DFT results

YCuZnAl2 [I4mm, no. 107] | LDA | V/N: 17 Å³ per atom